a threefold-coordinated N with a dangling bond (bonded to two Ga and one Al) near SiO2/Al0.25Ga0.75N interfaces on polar Al0.25Ga0.75N faces (0.8 Å into the Al0.25Ga0.75N from interface 2, the N face, (000-1), of Al0.25Ga0.75N against SiO2, total charge 0, reaction: N• + H2 → N-H + H) was studied in LC-ωPBE (remark: one path at one site in one model; not checked against measurements), where its energy of the transition state with respect to the neutral dangling bond plus free H2 equals 0.69 eV, its energy of the reaction-path end point relative to the neutral dangling bond and H2 at infinite separation equals -0.20 eV and its E(separated products) − E(separated reactants) equals -0.53 eV.
Within r2SCAN+rVV10, a Ge dangling bond (backed by two Ge and one Si) near the interface of SiO2 on relaxed Si0.25Ge0.75(001) (0.5 Å into the Si0.25Ge0.75 from interface 2, total charge 0, reaction: Ge• + H2 → Ge-H + H) (remark: one path at one site in one model; the released atom ends up bonded, not free; the same calculation in HSE06 missed its lab check) is found to have an energy of the transition state with respect to the neutral dangling bond plus free H2 of 0.83 eV, an energy of the reaction-path end point relative to the neutral dangling bond and H2 at infinite separation of -0.09 eV and an E(separated products) − E(separated reactants) of 1.33 eV.
Within r2SCAN+rVV10, a Ga dangling bond (backed by three N) near the interface of SiO2 on GaN(1-100) (0.7 Å into the GaN from interface 2, total charge 0, reaction: Ga• + H2 → Ga-H + H) (remark: one path at one site in one model; a doubtful saddle; no saddle lies above both ends; not checked against measurements) is found to have an energy of the transition state with respect to the neutral dangling bond plus free H2 of 1.18 eV.